ordered PbGe0.75Sn0.25 [R3m] by PET-MAD-S 1.6 (machine-learned potential) -> energy of formation 0.2 eV per atom